Calculated properties

When unstrained Se0.5Te0.5 (alloy, P3121) is measured, the optical gap is 0.75 eV (approximate, nominal composition, optical absorption). At the rev-vdW-DF2 level, TeSe [P1] (+1% uniaxial strain along [100]) (remark: doubtful: it relaxed to a cell whose proportions differ from the given one's by over 8%) shows a calculated smallest direct gap of 0.227 eV.
According to r2SCAN-L, TiCu7 [#225] has a magnetization M of 0.09 μB/atom.
In experiments on unstrained CdS (phase not stated), the electron mass is 0.21 m_e (weighted average over directions). According to DFT (r2SCAN), CdS [R3m] (+1.5% uniaxial strain along [1-100]) has an electron effective mass m* of 0.15 mₑ.
At the r2SCAN+D4 level, SO3 [P21/c] shows an electron effective mass m* of 0.79 mₑ.